| compound | symmetry | system | functional | remark | result |
|---|---|---|---|---|---|
| 2H-molybdenum(IV) sulfide | P63/mmc | vanadium-on-molybdenum substitution | r2SCAN+rVV10 with HSE06 band edges | a further charge may be stable; this method missed its lab check | highest stable charge 0.00 e; lowest stable charge -1 e |
| HfZrO4 (hafnium zirconate) | P21 | boron-on-hafnium substitution, an ordered alloy | r2SCAN with HSE06 band edges | the carriers may be the host's own; a charge may not be stable; a further charge may be stable; this method missed its lab check | highest stable charge 3 e |
| β-gallia | - | rhodium-on-gallium substitution, on the 4i site with 6 O neighbours at a mean 2.00 Å | HSE06 | the carriers may be the host's own; a charge may not be stable | highest stable charge 2 e |
| monoclinic ZrO2 | P21/c | Mn on Zr's site | r2SCAN with HSE06 band edges | the carriers may be the host's own; a charge may not be stable; this method missed its lab check | highest stable charge 2 e |